With CCSD(T)//ωB97X-D3(BJ), we obtain for the gas-phase ion-pair formation e⁻ + Mo(EtCp) → Mo⁺ + EtCp⁻ + e⁻ (remark: not checked against measurements) a reaction threshold energy from thermochemistry at 0 K of 7.66 eV. With transition-state theory on r2SCAN+rVV10, we obtain for the reaction Si-O + HCl → Si-Cl + H-O of one molecule with one Si-O bond in B-doped silica glass with B/Si = 4/15 (simulated as Si₃₀B₈O₇₂) (at one 1.62 Å bond picked for a low transition state, with the attacked Si bonded to 4 O, and the leaving O to 2 Si at an angle of 127° to the bond) (remark: not checked against measurements; the glass is a bond-switching model; rough, as the saddle's unstable mode wasn't resolved; no tunnelling or back reaction) a log10 prefactor (s⁻¹, incl. ZPE term, 900 °C) of 11.1. Calculations on an In atom (bonded to 6 O; to 5 O without the defect; 3.02 Å from the defect) at interstitial H (charge -1; as a hydroxyl; nearest metals In at 2.6 Å, In at 3.0 Å, In at 3.0 Å, In at 3.3 Å and In at 3.3 Å) in amorphous In-Zn-O with In:Zn = 5:1 with DFT-r2SCAN (remark: not checked against measurements; a learned potential made the glass; the structure isn't a minimum in HSE06; it may ionize in a larger cell; metals trap two of the electrons, and in HSE06 such forms are almost never as stable as charge +1; includes a lasting rearrangement of the glass; without the cell's charged background, about 0.2 eV higher per unit of positive charge; with the core hole its sign may differ) yield an In 1s XPS binding energy shift (initial-state approximation) referenced to the mean of all In sites in the defect-free film of -0.05 eV and an initial-state In 1s core-level shift (CLS) from the same atom's binding energy in the pristine structure of 0.05 eV. With DD-PBE0, we obtain for interstitial H in amorphous In-Ga-Zn oxide (In:Ga:Zn = 2:3:1) (174-atom sample no. 6, Fermi level at the conduction band minimum, against ½H2) (remark: a learned potential made the glass; not checked against measurements) a defect formation energy at the lowest-energy site, q = +1 of -0.59 eV.